crystal & symmetry & system & functional & mean distance from C to 3 N neighbours (for the defect's C) [Å] \\
\hline
beta-silicon nitride & P63/m & complex formed by Al incorporated on the Si sublattice and C incorporated on the Si sublattice, charge state 0, C1 symmetry & RPBE at r2SCAN's lattice & 1.390 \\